{"compound": "Lu7YO12", "space_group": "I212121", "method": "r2SCAN meta-GGA", "V_zz(Y) [×10²¹ V/m²]": -7.26, "Y quadrupolar asymmetry parameter η_Q": 0.60}
{"compound": "La2Rh4PtAs3", "space_group": "#115", "method": "r2SCAN meta-GGA", "V_zz(La) [×10²¹ V/m²]": 4.10, "La quadrupolar asymmetry parameter η_Q": 0.04, "absolute value of the nuclear quadrupole coupling constant of lanthanum [MHz]": 20.4, "highest ν_NQR(La) [MHz]": 4.37}
{"compound": "LiBi2IrO6", "space_group": "#14", "method": "r2SCAN meta-GGA", "V_zz(Li) [×10²¹ V/m²]": -0.091, "Li quadrupolar asymmetry parameter η_Q": 0.95, "absolute value of the nuclear quadrupole coupling constant of lithium [MHz]": 0.088, "highest ν_NQR(Li) [MHz]": 0.050, "V_zz(Bi) [×10²¹ V/m²]": -27.5, "Bi quadrupolar asymmetry parameter η_Q": 0.07}
{"compound": "MoPd4Pt4", "space_group": "#139", "method": "r2SCAN meta-GGA", "V_zz(Mo) [×10²¹ V/m²]": -1.16, "Mo quadrupolar asymmetry parameter η_Q": 0.00, "absolute value of the nuclear quadrupole coupling constant of molybdenum [MHz]": 0.619, "highest ν_NQR(Mo) [MHz]": 0.186, "V_zz(Pd) [×10²¹ V/m²]": -4.71, "Pd quadrupolar asymmetry parameter η_Q": 0.27}
{"compound": "Mn3Sb(PO4)6", "space_group": "#146", "method": "r2SCAN+U", "V_zz(Sb) [×10²¹ V/m²]": -0.90, "Sb quadrupolar asymmetry parameter η_Q": 0.00, "absolute value of the nuclear quadrupole coupling constant of antimony [MHz]": 11.9, "highest ν_NQR(Sb) [MHz]": 3.56}
{"compound": "ZrCoSi", "space_group": "#62", "method": "r2SCAN meta-GGA", "V_zz(Zr) [×10²¹ V/m²]": -3.90, "Zr quadrupolar asymmetry parameter η_Q": 0.14, "absolute value of the nuclear quadrupole coupling constant of zirconium [MHz]": 16.6, "highest ν_NQR(Zr) [MHz]": 4.96, "V_zz(Co) [×10²¹ V/m²]": 3.75, "Co quadrupolar asymmetry parameter η_Q": 0.82}
{"compound": "Ag3NiCl6", "space_group": "#148", "method": "r2SCAN+U", "V_zz(Ag) [×10²¹ V/m²]": -0.84, "Ag quadrupolar asymmetry parameter η_Q": 0.99}
{"compound": "Na3In2(PO4)3", "space_group": "#15", "method": "r2SCAN meta-GGA", "V_zz(In) [×10²¹ V/m²]": -7.03, "In quadrupolar asymmetry parameter η_Q": 0.25, "absolute value of the nuclear quadrupole coupling constant of indium [MHz]": 131, "highest ν_NQR(In) [MHz]": 21.8}
{"compound": "Ca2Pd2Al3", "space_group": "#12", "method": "r2SCAN meta-GGA", "V_zz(Ca) [×10²¹ V/m²]": -3.50, "Ca quadrupolar asymmetry parameter η_Q": 0.47, "absolute value of the nuclear quadrupole coupling constant of calcium [MHz]": 3.46, "highest ν_NQR(Ca) [MHz]": 0.724, "V_zz(Pd) [×10²¹ V/m²]": 9.01, "Pd quadrupolar asymmetry parameter η_Q": 0.64}
{"compound": "Ti5Sn2", "space_group": "#12", "method": "r2SCAN meta-GGA", "V_zz(Sn) [×10²¹ V/m²]": 4.34, "Sn quadrupolar asymmetry parameter η_Q": 0.51}
{"compound": "CoSn2 (cobalt distannide)", "space_group": "#12", "method": "r2SCAN meta-GGA", "V_zz(Co) [×10²¹ V/m²]": -1.41, "Co quadrupolar asymmetry parameter η_Q": 0.05, "absolute value of the nuclear quadrupole coupling constant of cobalt [MHz]": 14.4, "highest ν_NQR(Co) [MHz]": 3.08}
{"compound": "Mg2SnO4 (magnesium orthostannate)", "space_group": "#55", "method": "r2SCAN meta-GGA", "V_zz(Mg) [×10²¹ V/m²]": 1.31, "Mg quadrupolar asymmetry parameter η_Q": 0.94, "absolute value of the nuclear quadrupole coupling constant of magnesium [MHz]": 6.29, "highest ν_NQR(Mg) [MHz]": 1.68, "V_zz(Sn) [×10²¹ V/m²]": 5.46, "Sn quadrupolar asymmetry parameter η_Q": 0.69}
{"compound": "ZnIn4Ga3", "space_group": "#12", "method": "r2SCAN meta-GGA", "V_zz(Zn) [×10²¹ V/m²]": -2.21, "Zn quadrupolar asymmetry parameter η_Q": 0.79, "absolute value of the nuclear quadrupole coupling constant of zinc [MHz]": 6.51, "highest ν_NQR(Zn) [MHz]": 1.78}
{"compound": "Zr2TiAuN", "space_group": "#123", "method": "r2SCAN meta-GGA", "V_zz(Zr) [×10²¹ V/m²]": -11.2, "Zr quadrupolar asymmetry parameter η_Q": 0.05, "absolute value of the nuclear quadrupole coupling constant of zirconium [MHz]": 47.6, "highest ν_NQR(Zr) [MHz]": 14.3, "V_zz(Ti) [×10²¹ V/m²]": -8.74, "Ti quadrupolar asymmetry parameter η_Q": 0.01}
{"compound": "ordered W1.5Mo1.5Al", "space_group": "#155", "method": "r2SCAN meta-GGA", "V_zz(W) [×10²¹ V/m²]": 14.5, "W quadrupolar asymmetry parameter η_Q": 0.02, "V_zz(Mo) [×10²¹ V/m²]": 6.93, "Mo quadrupolar asymmetry parameter η_Q": 0.01, "absolute value of the nuclear quadrupole coupling constant of molybdenum [MHz]": 3.69, "highest ν_NQR(Mo) [MHz]": 1.11}
{"compound": "Sr2CaAu2", "space_group": "#127", "method": "r2SCAN meta-GGA", "V_zz(Sr) [×10²¹ V/m²]": -3.51, "Sr quadrupolar asymmetry parameter η_Q": 0.66, "absolute value of the nuclear quadrupole coupling constant of strontium [MHz]": 25.9, "highest ν_NQR(Sr) [MHz]": 4.16, "V_zz(Ca) [×10²¹ V/m²]": 1.41, "Ca quadrupolar asymmetry parameter η_Q": 0.00}
{"compound": "K2LaUS4", "space_group": "#10", "method": "r2SCAN+rVV10", "V_zz(La) [×10²¹ V/m²]": 6.01, "La quadrupolar asymmetry parameter η_Q": 0.11, "absolute value of the nuclear quadrupole coupling constant of lanthanum [MHz]": 29.9, "highest ν_NQR(La) [MHz]": 6.41}
{"compound": "La3NiGa5", "space_group": "P-62m", "method": "r2SCAN meta-GGA", "V_zz(La) [×10²¹ V/m²]": -6.40, "La quadrupolar asymmetry parameter η_Q": 0.78, "absolute value of the nuclear quadrupole coupling constant of lanthanum [MHz]": 31.9, "highest ν_NQR(La) [MHz]": 6.38, "V_zz(Ni) [×10²¹ V/m²]": 2.75, "Ni quadrupolar asymmetry parameter η_Q": 0.00}
{"compound": "C30H28N2NiS4", "space_group": "#2", "method": "r2SCAN+rVV10", "V_zz(N) [×10²¹ V/m²]": -7.12, "N quadrupolar asymmetry parameter η_Q": 0.04, "absolute value of the nuclear quadrupole coupling constant of nitrogen [MHz]": 3.52, "highest ν_NQR(N) [MHz]": 2.68, "V_zz(Ni) [×10²¹ V/m²]": -16.3, "Ni quadrupolar asymmetry parameter η_Q": 0.10}
{"compound": "RbY(SeO3)Cl2", "space_group": "#2", "method": "r2SCAN meta-GGA", "V_zz(Rb) [×10²¹ V/m²]": 3.74, "Rb quadrupolar asymmetry parameter η_Q": 0.77, "absolute value of the nuclear quadrupole coupling constant of rubidium [MHz]": 12.1, "highest ν_NQR(Rb) [MHz]": 6.60, "V_zz(Y) [×10²¹ V/m²]": 4.96, "Y quadrupolar asymmetry parameter η_Q": 0.55}
{"compound": "LiTl2CuTe2", "space_group": "#72", "method": "r2SCAN+rVV10", "V_zz(Li) [×10²¹ V/m²]": 0.044, "Li quadrupolar asymmetry parameter η_Q": 0.14, "absolute value of the nuclear quadrupole coupling constant of lithium [MHz]": 0.042, "highest ν_NQR(Li) [MHz]": 0.021, "V_zz(Tl) [×10²¹ V/m²]": 3.61, "Tl quadrupolar asymmetry parameter η_Q": 0.72}
{"compound": "beta-tantalum oxynitride", "method": "r2SCAN meta-GGA", "V_zz(Ta) [×10²¹ V/m²]": -13.6, "Ta quadrupolar asymmetry parameter η_Q": 0.75, "absolute value of the nuclear quadrupole coupling constant of tantalum [MHz]": 1042, "highest ν_NQR(Ta) [MHz]": 210, "V_zz(O) [×10²¹ V/m²]": -2.97, "O quadrupolar asymmetry parameter η_Q": 0.91}
{"compound": "K2MgSnBr6", "space_group": "#14", "method": "r2SCAN+rVV10", "V_zz(K) [×10²¹ V/m²]": -0.76, "K quadrupolar asymmetry parameter η_Q": 0.33, "absolute value of the nuclear quadrupole coupling constant of potassium [MHz]": 1.11, "highest ν_NQR(K) [MHz]": 0.564, "V_zz(Mg) [×10²¹ V/m²]": 0.197, "Mg quadrupolar asymmetry parameter η_Q": 0.88}
{"compound": "Tl3La3HfSe8", "space_group": "#166", "method": "r2SCAN+rVV10", "V_zz(Tl) [×10²¹ V/m²]": -6.38, "Tl quadrupolar asymmetry parameter η_Q": 0.34, "V_zz(La) [×10²¹ V/m²]": 6.37, "La quadrupolar asymmetry parameter η_Q": 0.16, "absolute value of the nuclear quadrupole coupling constant of lanthanum [MHz]": 31.7, "highest ν_NQR(La) [MHz]": 6.78}
{"compound": "Pt8In2Sb", "space_group": "#123", "method": "r2SCAN meta-GGA", "V_zz(In) [×10²¹ V/m²]": -0.38, "In quadrupolar asymmetry parameter η_Q": 0.00, "absolute value of the nuclear quadrupole coupling constant of indium [MHz]": 7.18, "highest ν_NQR(In) [MHz]": 1.20}
{"compound": "Ca2IrPd3As4", "space_group": "#115", "method": "r2SCAN meta-GGA", "V_zz(Ca) [×10²¹ V/m²]": -0.38, "Ca quadrupolar asymmetry parameter η_Q": 0.10, "absolute value of the nuclear quadrupole coupling constant of calcium [MHz]": 0.373, "highest ν_NQR(Ca) [MHz]": 0.080}
{"compound": "FrLiMgPo2", "space_group": "I-4m2", "method": "r2SCAN+rVV10", "V_zz(Mg) [×10²¹ V/m²]": 0.35, "Mg quadrupolar asymmetry parameter η_Q": 0.00, "absolute value of the nuclear quadrupole coupling constant of magnesium [MHz]": 1.67, "highest ν_NQR(Mg) [MHz]": 0.501, "V_zz(Po) [×10²¹ V/m²]": -23.6, "Po quadrupolar asymmetry parameter η_Q": 0.75}
{"compound": "CsRbNiI4", "space_group": "#11", "method": "r2SCAN+U+rVV10", "V_zz(Cs) [×10²¹ V/m²]": 3.05, "Cs quadrupolar asymmetry parameter η_Q": 0.31, "absolute value of the nuclear quadrupole coupling constant of cesium [MHz]": 0.253, "highest ν_NQR(Cs) [MHz]": 0.054, "V_zz(Rb) [×10²¹ V/m²]": -1.92, "Rb quadrupolar asymmetry parameter η_Q": 0.93}
{"compound": "Y5Mg4Al", "space_group": "#123", "method": "r2SCAN meta-GGA", "V_zz(Al) [×10²¹ V/m²]": -1.07, "Al quadrupolar asymmetry parameter η_Q": 0.00, "absolute value of the nuclear quadrupole coupling constant of aluminum [MHz]": 3.80, "highest ν_NQR(Al) [MHz]": 1.14}
{"compound": "ScMoO4F", "space_group": "C2/m", "method": "r2SCAN meta-GGA", "V_zz(Sc) [×10²¹ V/m²]": 1.08, "Sc quadrupolar asymmetry parameter η_Q": 0.89, "absolute value of the nuclear quadrupole coupling constant of scandium [MHz]": 5.74, "highest ν_NQR(Sc) [MHz]": 1.13, "V_zz(Mo) [×10²¹ V/m²]": -1.28, "Mo quadrupolar asymmetry parameter η_Q": 0.51}
{"compound": "CaU2O6", "space_group": "#71", "method": "r2SCAN+U", "V_zz(Ca) [×10²¹ V/m²]": 1.60, "Ca quadrupolar asymmetry parameter η_Q": 0.80, "absolute value of the nuclear quadrupole coupling constant of calcium [MHz]": 1.58, "highest ν_NQR(Ca) [MHz]": 0.315}
{"compound": "FrZnVF6", "space_group": "Imma", "method": "r2SCAN+U", "V_zz(Fr) [×10²¹ V/m²]": 1.32, "Fr quadrupolar asymmetry parameter η_Q": 0.62, "V_zz(Zn) [×10²¹ V/m²]": -3.87, "Zn quadrupolar asymmetry parameter η_Q": 0.15, "absolute value of the nuclear quadrupole coupling constant of zinc [MHz]": 11.4, "highest ν_NQR(Zn) [MHz]": 3.41}